DFT results

crystal & symmetry & case & theory & density of electronic states g(E) within roughly 0.4 eV on either side of the Fermi level [states/eV per atom] \\
\hline
pentamolybdenum trisilicide & C2/c, #15 & Fe$_{Si}$ (next to 8 Mo and 2 Si), 1 in 12 & r²SCAN & 0.639 \\
BiPd$_{5}$Zn & P4/mmm, #123 & Sb$_{Bi}$, 1 in 4 & mBEEF & 0.523 \\